crystal	symmetry	case	theory	remark	result
B2NP	Pmn21	-	EV93	doubtful	mean clamped-ion dielectric constant 7.851; directionally averaged long-wavelength refractive index 2.802
N4Nb2TaZr	No. 156	-	PBEsol	without LO-TO splitting	highest-frequency Γ mode without LO–TO splitting 667 cm⁻¹
AlAs4In3	No. 38	in the unit cell of In3AlP4	r²SCAN+D4	-	computed lowest direct band-gap energy E_dir 1.163 eV
Cd4Mg2Se5Te	No. 156	at a pressure of 0.5 GPa	SevenNet-0 (machine-learned potential)	-	lowest zone-centre optic mode frequency (negative when imaginary) 20.91 cm⁻¹